DD-PBE0 on HSE06 geometries run on h-boron nitride, Si–Si complex (Si_B–Si_B), at the measured lattice, charge +1, spin 1/2, about C1 symmetry, nucleus: B with 3 N at 1.43 to 1.46 Å, 2.63 Å from the atom with the most spin finished: isotropic hyperfine parameter a for ¹¹B = -1.59 MHz, axial part b of the boron-11 hyperfine tensor (where A∥ = a + 2b) = 0.58 MHz, e²qQ/h for ¹¹B = 3.70 MHz, atomic spin population (Voronoi partitioning) = 0.005 electrons